Experiment gives Y2O3 (Ia-3) an electron affinity of 1.84 eV.
Task: estimate the PBEsol result for the (0001) surface of yttria in R-3c (7.6 Å thick).
Answer: CBM depth below vacuum 1.32 eV

Experimentally, Ta2O5 (phase not stated) has an electron affinity of 3.2 eV.
Q: What does PBEsol give for the (010) surface of tantala in Pmmn (19.5 Å thick)?
A: The CBM depth below vacuum is 4.66 eV.

Q: What does RPBE give for a thin film exposing the (001) face of tin dioxide (roughly 8 Å in thickness, outermost Sn sites occupied by Si)?
A: The CBM depth below vacuum is 7.37 eV.

Task: estimate the PBE result for the (11-20) surface of AuInSb2 in R3m (6.8 Å thick).
Answer: CBM depth below vacuum 4.03 eV

As measured, InAs (cubic, F-43m) has an electron affinity of 4.9 eV.
Task: estimate the HSE06 result for the (11-20) surface of WZ indium arsenide (12.9 Å thick).
Answer: CBM depth below vacuum 3.97 eV

Task: estimate the PBE0@PBE result for a 2D sheet of BiSbSe2Te.
Answer: CBM depth below vacuum 4.15 eV

Q: What does PBEsol give for the (101) surface of InRbTe2 in I4/mcm (11.3 Å thick)?
A: The CBM depth below vacuum is 3.36 eV.

Q: What does PBEsol+D3(BJ) give for the (001) surface of Zn2Mg3O5 in Immm (22.5 Å thick)?
A: The CBM depth below vacuum is 2.95 eV.

Q: What does PBEsol give for the (110) surface of PaYO4 in I41/amd (5.7 Å thick)?
A: The CBM depth below vacuum is 1.71 eV.

Q: What does vdW-DF-cx give for a 2D sheet of MoSeTe in P-3m1 (2L)?
A: The CBM depth below vacuum is 3.56 eV.

Q: What does PBEsol give for the (100) surface of alpha-cristobalite germania (10.0 Å thick)?
A: The CBM depth below vacuum is 5.05 eV.

Measurements on WO3 (P21/c) find an electron affinity of 6.4 eV.
Task: estimate the HSE06 result for the (100) surface of tetragonal tungsten(VI) oxide in P4/ncc (13.4 Å thick).
Answer: CBM depth below vacuum 7.56 eV